Computed values

Compound, Symmetry, System, Theory, Remark, Result
Rh (elemental rhodium), "Fm-3m, #225", "free-standing 0.88 nm thick (111) film, 4-monolayer film, J ∥ [1-21], 300 K", PBEsol on rescaled r2SCAN geometries, not checked against measurements, ballistic conductance per width 21.0 G₀/nm; ballistic conductance per cross-sectional area 1.86 ×10¹⁵ S/m²; ratio to the bulk's ballistic conductance per area 0.803; ratio to the bulk's conductivity (at the same constant relaxation time) 0.704
Ir (iridium), "Fm-3m, #225", "free-standing 0.68 nm thick (110) film, 5-monolayer film, J ∥ [001], 300 K", PBEsol + non-self-consistent spin-orbit coupling on rescaled r2SCAN geometries, not checked against measurements; functionals differ widely on its moments, ballistic conductance per width (Fermi level shifted by -0.2 eV) 9.19 G₀/nm; ballistic conductance per width (Fermi level shifted by -0.1 eV) 9.29 G₀/nm; ballistic conductance per width (Fermi level shifted by +0.1 eV) 10.0 G₀/nm; ballistic conductance per width (Fermi level shifted by +0.2 eV) 9.53 G₀/nm
NiAl (nickel monoaluminide), "Pm-3m, #221", "free-standing 1.29 nm thick (100) film, 9 atomic layers thick, Al-terminated top and bottom, top side covered with 6.1 ordered O adatoms per nm², current in the [010] direction at 300 K", PBEsol on rescaled r2SCAN geometries, not checked against measurements, ballistic conductance per width 13.7 G₀/nm; ballistic conductance per cross-sectional area 0.827 ×10¹⁵ S/m²; ratio to the bulk's ballistic conductance per area 0.831; ratio to the bulk's conductivity (at the same constant relaxation time) 0.637; ratio to the clean film's ballistic conductance (along the same crystal direction) 0.864
MoSi2 (moly disilicide), "I4/mmm, #139", "free-standing 0.91 nm thick (110) film, 4-monolayer film, J ∥ [1-10], 300 K", PBEsol + non-self-consistent spin-orbit coupling on rescaled r2SCAN geometries, not checked against measurements, ballistic conductance per width (Fermi level shifted by -0.2 eV) 5.70 G₀/nm; ballistic conductance per width (Fermi level shifted by -0.1 eV) 5.54 G₀/nm; ballistic conductance per width (Fermi level shifted by +0.1 eV) 5.68 G₀/nm; ballistic conductance per width (Fermi level shifted by +0.2 eV) 6.80 G₀/nm
Ru (elemental ruthenium), "P6_3/mmc, #194", "free-standing 0.27 nm thick (11-20) film, 2-monolayer film, J ∥ [1-100], 300 K", DFT (r2SCAN), "not checked against measurements; magnetic here, unlike the bulk, perhaps spuriously; functionals differ widely on its moments", ballistic conductance per width 3.76 G₀/nm; ballistic conductance per cross-sectional area 1.07 ×10¹⁵ S/m²; ratio to the bulk's ballistic conductance per area 0.764; ratio to the bulk's conductivity (at the same constant relaxation time) 0.358; share of the ballistic conductance in the majority spin channel 33 %
MoP (molybdenum monophosphide), "P-6m2, #187", "free-standing 3.02 nm thick (0001) film, 19-atomic-layer slab, P termination on both surfaces, 300 K, current ∥ [1-100]", DFT (r2SCAN), not checked against measurements, ballistic conductance per width (Fermi level shifted by -0.2 eV) 19.9 G₀/nm; ballistic conductance per width (Fermi level shifted by -0.1 eV) 19.6 G₀/nm; ballistic conductance per width (Fermi level shifted by +0.1 eV) 22.3 G₀/nm; ballistic conductance per width (Fermi level shifted by +0.2 eV) 22.7 G₀/nm
Ta (elemental tantalum), "Im-3m, #229", "free-standing 0.23 nm thick (110) film, 1 atom thick, at 300 K, current in the [1-1-1] direction", DFT (r2SCAN), not checked against measurements, ballistic conductance per width (Fermi level shifted by -0.2 eV) 7.00 G₀/nm; ballistic conductance per width (Fermi level shifted by -0.1 eV) 6.89 G₀/nm; ballistic conductance per width (Fermi level shifted by +0.1 eV) 7.12 G₀/nm; ballistic conductance per width (Fermi level shifted by +0.2 eV) 7.43 G₀/nm
CoSi2, Fm-3m, "free-standing 2.97 nm thick (111) film, 29 atomic layers, both faces Si-terminated and cut 1.53 Å above the next Si layer, 300 K, current along [10-1]", DFT (r2SCAN), not checked against measurements, ballistic conductance per width 28.0 G₀/nm; ballistic conductance per cross-sectional area 0.732 ×10¹⁵ S/m²; ratio to the bulk's ballistic conductance per area 0.917; ratio to the bulk's conductivity (at the same constant relaxation time) 0.763
CoAl (cobalt monoaluminide), "Pm-3m, #221", "free-standing 1.2 nm thick (110) film, 6-atomic-layer slab, ordered N adsorption on the top side at a coverage of 8.9 × 10¹⁴ atoms/cm², conduction along [001] at 300 K", r2SCAN on rescaled PBEsol geometries, not checked against measurements, ballistic conductance per width 6.91 G₀/nm; ballistic conductance per cross-sectional area 0.447 ×10¹⁵ S/m²; ratio to the bulk's ballistic conductance per area 1.07; ratio to the bulk's conductivity (at the same constant relaxation time) 0.679; ratio to the clean film's ballistic conductance (along the same crystal direction) 0.653
CuAl2 (copper dialuminide), "I4/mcm, #140", "free-standing 0.57 nm thick (110) film, [1-1-1] transport at 300 K, 5-atomic-layer slab with two Al-terminated surfaces, each cleaved 1.35 Å above the underlying Al layer", DFT (r2SCAN), not checked against measurements, ballistic conductance per width (Fermi level shifted by -0.2 eV) 6.76 G₀/nm; ballistic conductance per width (Fermi level shifted by -0.1 eV) 6.80 G₀/nm; ballistic conductance per width (Fermi level shifted by +0.1 eV) 6.95 G₀/nm; ballistic conductance per width (Fermi level shifted by +0.2 eV) 6.35 G₀/nm
RuAl (ruthenium monoaluminide), "Pm-3m, #221", "free-standing 0.78 nm thick (111) film, 9 atomic layers thick, Al-terminated top and bottom, top side covered with 6.5 ordered Cl adatoms per nm², current in the [1-21] direction at 300 K", DFT (r2SCAN), not checked against measurements, ballistic conductance per width (Fermi level shifted by -0.2 eV) 5.15 G₀/nm; ballistic conductance per width (Fermi level shifted by -0.1 eV) 4.82 G₀/nm; ballistic conductance per width (Fermi level shifted by +0.1 eV) 5.84 G₀/nm; ballistic conductance per width (Fermi level shifted by +0.2 eV) 6.06 G₀/nm
Ag (metallic silver), "Fm-3m, #225", "free-standing 3.08 nm thick (111) film, 13-monolayer film, J ∥ [10-1], 300 K", PBEsol on rescaled r2SCAN geometries, not checked against measurements, ballistic conductance per width (Fermi level shifted by -0.2 eV) 35.0 G₀/nm; ballistic conductance per width (Fermi level shifted by -0.1 eV) 35.5 G₀/nm; ballistic conductance per width (Fermi level shifted by +0.1 eV) 36.2 G₀/nm; ballistic conductance per width (Fermi level shifted by +0.2 eV) 36.5 G₀/nm
RhAl, Pm-3m, "free-standing 0.21 nm thick (110) film, 1 atomic layer, 300 K, current along [1-10]", RPBE on rescaled r2SCAN geometries, not checked against measurements, ballistic conductance per width (Fermi level shifted by -0.2 eV) 3.15 G₀/nm; ballistic conductance per width (Fermi level shifted by -0.1 eV) 3.20 G₀/nm; ballistic conductance per width (Fermi level shifted by +0.1 eV) 3.06 G₀/nm; ballistic conductance per width (Fermi level shifted by +0.2 eV) 2.97 G₀/nm
Cu (copper), "Fm-3m, #225", "free-standing 1.14 nm thick (110) film, 9-monolayer film, J ∥ [001], 300 K", PBEsol on rescaled r2SCAN geometries, not checked against measurements, ballistic conductance per width 14.2 G₀/nm; ballistic conductance per cross-sectional area 0.969 ×10¹⁵ S/m²; ratio to the bulk's ballistic conductance per area 0.867; ratio to the bulk's conductivity (at the same constant relaxation time) 0.782
Ni2Si, Pnma, "free-standing 0.35 nm thick (001) film, 6 atomic layers, both faces Ni-terminated and cut 0.64 Å above the next Si layer, 300 K, current along [010]", DFT (r2SCAN), not checked against measurements, ballistic conductance per width (Fermi level shifted by -0.2 eV) 4.36 G₀/nm; ballistic conductance per width (Fermi level shifted by -0.1 eV) 5.34 G₀/nm; ballistic conductance per width (Fermi level shifted by +0.1 eV) 5.37 G₀/nm; ballistic conductance per width (Fermi level shifted by +0.2 eV) 5.35 G₀/nm
Os (osmium), "P6_3/mmc, #194", "free-standing 3.02 nm thick (0001) film, 14-monolayer film, J ∥ [11-20], 300 K", PBEsol + non-self-consistent spin-orbit coupling on rescaled r2SCAN geometries, not checked against measurements, ballistic conductance per width (Fermi level shifted by -0.2 eV) 45.8 G₀/nm; ballistic conductance per width (Fermi level shifted by -0.1 eV) 45.8 G₀/nm; ballistic conductance per width (Fermi level shifted by +0.1 eV) 47.1 G₀/nm; ballistic conductance per width (Fermi level shifted by +0.2 eV) 47.9 G₀/nm
TiSi2, Fddd, "free-standing 2.98 nm thick (001) film, with a the shortest axis and c the longest, 14 atomic layers, 300 K, current along [100]", DFT (r2SCAN), not checked against measurements, ballistic conductance per width 21.0 G₀/nm; ballistic conductance per cross-sectional area 0.545 ×10¹⁵ S/m²; ratio to the bulk's ballistic conductance per area 0.814; ratio to the bulk's conductivity (at the same constant relaxation time) 0.659
Al3Sc, Pm-3m, "free-standing 0.71 nm thick (111) film, 3 atomic layers, 300 K, current along [10-1]", RPBE on rescaled r2SCAN geometries, not checked against measurements, ballistic conductance per width 3.24 G₀/nm; ballistic conductance per cross-sectional area 0.350 ×10¹⁵ S/m²; ratio to the bulk's ballistic conductance per area 0.623; ratio to the bulk's conductivity (at the same constant relaxation time) 0.293
IrAl, Pm-3m, "free-standing 4.02 nm thick (110) film, 19 atomic layers, 300 K, current along [1-10]", PBEsol + non-self-consistent spin-orbit coupling on rescaled r2SCAN geometries, not checked against measurements, ballistic conductance per width 12.8 G₀/nm; ballistic conductance per cross-sectional area 0.247 ×10¹⁵ S/m²; ratio to the bulk's ballistic conductance per area 0.806; ratio to the bulk's conductivity (at the same constant relaxation time) 0.616
WC, P-6m2, "free-standing 1.28 nm thick (0001) film, 9 atomic layers, both faces W-terminated, 300 K, current along [11-20]", PBEsol + non-self-consistent spin-orbit coupling on rescaled r2SCAN geometries, not checked against measurements, ballistic conductance per width 7.04 G₀/nm; ballistic conductance per cross-sectional area 0.429 ×10¹⁵ S/m²; ratio to the bulk's ballistic conductance per area 1.44; ratio to the bulk's conductivity (at the same constant relaxation time) 1.46
NiSi2 (nickel disilicide), "Fm-3m, #225", "free-standing 1.55 nm thick (111) film, 15 atomic planes, Si termination top and bottom, bulk-truncated d_12(Si–Ni) = 0.78 Å, 300 K, I ∥ [1-21]", RPBE on rescaled r2SCAN geometries, not checked against measurements, ballistic conductance per width 10.2 G₀/nm; ballistic conductance per cross-sectional area 0.500 ×10¹⁵ S/m²; ratio to the bulk's ballistic conductance per area 0.805; ratio to the bulk's conductivity (at the same constant relaxation time) 0.676
NiSi, Pnma, "free-standing 0.77 nm thick (100) film, 12 atomic layers, both faces Si-terminated and cut 0.87 Å above the next Ni layer, 300 K, current along [001]", DFT (r2SCAN), not checked against measurements, ballistic conductance per width 3.96 G₀/nm; ballistic conductance per cross-sectional area 0.400 ×10¹⁵ S/m²; ratio to the bulk's ballistic conductance per area 0.796; ratio to the bulk's conductivity (at the same constant relaxation time) 0.313
Co (cobalt metal), "Fm-3m, #225", "free-standing 1.73 nm thick (100) film, 10-monolayer film, J ∥ [011], 300 K", r2SCAN on rescaled PBEsol geometries, not checked against measurements, ballistic conductance per width 28.1 G₀/nm; ballistic conductance per cross-sectional area 1.24 ×10¹⁵ S/m²; ratio to the bulk's ballistic conductance per area 0.952; ratio to the bulk's conductivity (at the same constant relaxation time) 0.904; share of the ballistic conductance in the majority spin channel 47 %
W (wolfram), "Im-3m, #229", "free-standing 1.12 nm thick (110) film, 5-monolayer film, J ∥ [001], 300 K", PBEsol on rescaled r2SCAN geometries, not checked against measurements, ballistic conductance per width 18.5 G₀/nm; ballistic conductance per cross-sectional area 1.28 ×10¹⁵ S/m²; ratio to the bulk's ballistic conductance per area 1.30; ratio to the bulk's conductivity (at the same constant relaxation time) 1.05
TaN (tantalum(III) nitride), "P-6m2, #187", "free-standing 0.76 nm thick (10-10) film, 6-atomic-layer slab, asymmetrically terminated, topmost layer Ta, 300 K, J ∥ [1-210]", RPBE on rescaled r2SCAN geometries, not checked against measurements, ballistic conductance per width 6.19 G₀/nm; ballistic conductance per cross-sectional area 0.623 ×10¹⁵ S/m²; ratio to the bulk's ballistic conductance per area 15.1; ratio to the bulk's conductivity (at the same constant relaxation time) 16.7
PtAl, "P2_13, #198", "free-standing 0.69 nm thick (110) film, 12 atomic layers, Al termination top and bottom, bulk-truncated d_12 = 0.65 Å to the mixed Al/Pt layer, 300 K, I ∥ [1-10]", RPBE on rescaled r2SCAN geometries, not checked against measurements, ballistic conductance per width (Fermi level shifted by -0.2 eV) 5.07 G₀/nm; ballistic conductance per width (Fermi level shifted by -0.1 eV) 4.45 G₀/nm; ballistic conductance per width (Fermi level shifted by +0.1 eV) 4.84 G₀/nm; ballistic conductance per width (Fermi level shifted by +0.2 eV) 4.49 G₀/nm
CoSi (cobalt monosilicide), "P2_13, #198", "free-standing 0.66 nm thick (100) film, 12 atomic planes, top and bottom Co/Si-terminated and truncated 0.87 Å above the next Co/Si plane, ordered O adatoms on the top face at a coverage of 5.2 nm⁻², 300 K, in-plane transport along the less conducting <100> axis", RPBE on rescaled r2SCAN geometries, not checked against measurements, ballistic conductance per width (Fermi level shifted by -0.2 eV) 2.15 G₀/nm; ballistic conductance per width (Fermi level shifted by -0.1 eV) 2.30 G₀/nm; ballistic conductance per width (Fermi level shifted by +0.1 eV) 2.17 G₀/nm; ballistic conductance per width (Fermi level shifted by +0.2 eV) 2.51 G₀/nm
Al (aluminium), "Fm-3m, #225", "free-standing 5.07 nm thick (111) film, 22-monolayer film, J ∥ [1-21], 300 K", PBEsol on rescaled r2SCAN geometries, not checked against measurements, ballistic conductance per width (Fermi level shifted by -0.2 eV) 78.7 G₀/nm; ballistic conductance per width (Fermi level shifted by -0.1 eV) 79.3 G₀/nm; ballistic conductance per width (Fermi level shifted by +0.1 eV) 80.2 G₀/nm; ballistic conductance per width (Fermi level shifted by +0.2 eV) 81.4 G₀/nm
TaAs (tantalum monoarsenide), "I4_1md, #109", "free-standing 0.67 nm thick (112) film, 6-atomic-layer slab, asymmetrically terminated, topmost layer Ta, 300 K, J ∥ [11-1]", DFT (r2SCAN), "not checked against measurements; magnetic here, unlike the bulk, perhaps spuriously; functionals differ widely on its moments; very sensitive to the Fermi level", ballistic conductance per width (Fermi level shifted by -0.2 eV) 2.52 G₀/nm; ballistic conductance per width (Fermi level shifted by -0.1 eV) 2.22 G₀/nm; ballistic conductance per width (Fermi level shifted by +0.1 eV) 1.09 G₀/nm; ballistic conductance per width (Fermi level shifted by +0.2 eV) 1.64 G₀/nm
Au, Fm-3m, "free-standing 3.1 nm thick (111) film, 13 atomic layers, 300 K, current along [1-21]", RPBE on rescaled r2SCAN geometries, not checked against measurements, ballistic conductance per width 32.7 G₀/nm; ballistic conductance per cross-sectional area 0.804 ×10¹⁵ S/m²; ratio to the bulk's ballistic conductance per area 0.962; ratio to the bulk's conductivity (at the same constant relaxation time) 0.952